{"formula": "La2W2O9", "sg": "P-1", "case": "interstitial La", "xc": "r²SCAN with HSE06 band edges", "spectral width of the emission at T = 300 K (h⁺ capture, initial q = +2) [eV]": 0.54}
{"formula": "cubic perovskite CsCdF3", "sg": "Pm-3m", "case": "(210) surface, ending in half a plane of CsF over CdF2, from the bulk band edges", "xc": "HSE06 hybrid DFT", "electron affinity (EA) [eV]": 2.06}
{"formula": "4H-SiC", "case": "complex of the C self-interstitial and B on the C site (C_i–B_C)", "xc": "HSE06 hybrid DFT", "remark": "B_C–C_i(+3) has rearranged away from the named sites", "E_bind (isolated defects minus complex) for B_C[+1] + C_i[+2] → (B_C–C_i)[+3] [eV]": 5.29}
{"formula": "ordered Sn0.75Ge0.25Se", "sg": "Pm, No. 6", "case": "Sb on the Se site (SbSe), site 1a: 0.4 0 0.25", "xc": "r²SCAN+rVV10 with HSE06 band edges", "number of unpaired electrons in the 0 charge state": 1, "number of unpaired electrons in the -1 charge state": 0.00}